Zr substituting for Sc (14-fold site) in Sc4Pt2NiZn in R-3m (1 in 16) was studied in HISS, where its density of states within about 0.4 eV of the Fermi level equals 0.460 states/eV per atom.
The (010) surface of Ga3Al2P5 in Imm2 (9.6 Å film) was studied in HSE06 hybrid DFT, where its calculated band gap equals 1.7 eV.
cinnabar mercury telluride was studied in HSE06 hybrid DFT, where its calculated widest gap near the Fermi level equals 0.863 eV and its calculated gap between filled and empty levels equals 0.863 eV. In experiments on HgTe (zincblende, F-43m), the band gap is 0.0 eV (298 K, zero-gap, direct).
the SnAuPd₄(110) surface in C2/m (10.7 Å thick film) was studied in r2SCAN meta-GGA, where its mean distance to the nearest neighbour equals 2.725 Å, its distance between the film's outermost nuclei equals 9.280 Å and its shortest distance between two atoms equals 2.651 Å.
Within HSE12s, the PtSc₆Se₂(101̄0) surface in P6̄2m (12.9 Å thick film) is found to have a density of states within about 0.2 eV of the Fermi level of 0.805 states/eV per atom.
Within r2SCAN meta-GGA, the ZnCuBa₂(112̄0) surface in R3m (6.7 Å thick film) is found to have a work function of 2.4 eV.
Within PET-OMat-S+D3(BJ) (machine-learned potential), a neutral Cu interstitial in GaAl3PAs3 in P3m1 (32-atom cell, from the pure elements) is found to have a defect formation energy of 1.5 eV.
Within DFT (PBEsol), the (001) surface of Ca2Ni in Cmcm (7.9 Å film) is found to have a work function of 2.7 eV.